Q: What does HSE06 give for Sr4CoNi3Ga8 [Cm]?
A: The calculated band gap Eg is 0.00 eV.

Task: estimate the HSE06 result for Mn4Co8ZnIn3 [Pm-3m] (+1% biaxial strain in the (110) plane).
Answer: calculated band gap Eg 0.00 eV